Computed values

Crystal & Case & Functional & Remark & Base-10 logarithm of the reverse rate constant (s⁻¹) including zero-point energy at 125 °C & Base-10 logarithm of the reverse rate constant (s⁻¹) including zero-point energy at 400 °C \\
\hline
dangling bond of N3≡Ga• type near the GaN(0001)/HfO₂ interface & 0.7 Å into the GaN from interface 1, the Ga face, (0001), of GaN against HfO2, total charge 0, reaction: Ga• + NH3 → Ga-NH2 + H & r2SCAN + transition-state theory with a kT/h prefactor & one path at one site in one model; the released atom ends up bonded, not free; the products have a lower arrangement; the end differs between HSE06 and r2SCAN; not checked against measurements & 8.7 & 10.7 \\